compound  system  method  d_min(C–O) at the defect [Å]
monoclinic HfO2  carbon-yttrium pair (C_O–Y_Hf), charge state +2, 3-fold coordinated O site, C1 symmetry  RPBE at r2SCAN's lattice  1.379